Computed values

According to r²SCAN, hexagonal RhYZn in P-62m, hexagonal has an energy of formation of -0.7 eV/atom.

According to r²SCAN, tetragonal CoCuSi2Y in I-4m2, tetragonal has an energy of formation of -0.7 eV/atom.

According to r2SCAN+rVV10, HgGaTeCl in P3m1 has an energy of formation of -0.6 eV/atom.

According to r²SCAN, orthorhombic AgAsHg2O4 in Pbam, orthorhombic has an energy of formation of -0.8 eV/atom.

At the r2SCAN+rVV10 level, tetragonal InLa2OY in P4/mmm, tetragonal shows an energy of formation of -1.6 eV/atom.

According to r²SCAN, rhombohedral CuPd4Sc3 in R-3m, rhombohedral has an energy of formation of -0.8 eV/atom.

At the r²SCAN level, monoclinic ILa2O8Tl in C2/m, monoclinic shows an energy of formation of -1.9 eV/atom.

At the r2SCAN+rVV10 level, monoclinic C14H10CuN6O4 in Cc, monoclinic shows an energy of formation of -0.2 eV/atom.